Simulation summary

At the DFT-HSE06 level, Rh2In2Sn in P-3m1 (+1.5% biaxial strain in the (0001) plane) shows a lowest zone-center optical phonon frequency (negative if imaginary) of 103.9 cm^-1. At the Stillinger-Weber (force field) level, Cd2Zn4S3Se3 in P3m1 (biaxially strained by +1% in the (10-10) plane) shows a lowest zone-center optical phonon frequency (negative if imaginary) of 40.96 cm^-1.